Simulation summary

DFT (PBEsol) run on NbMoTiVSi₄ (Pmm2), (2,2) superlattice finished: mean separation ⟨d⟩ between molybdenum and its 10 closest neighbors = 2.690 Å
r2SCAN meta-GGA run on Zr₂MoWGe₄Si₄ (Pmc2₁), (2,2) superlattice finished: mean separation ⟨d⟩ between molybdenum and its 10 closest neighbors = 2.757 Å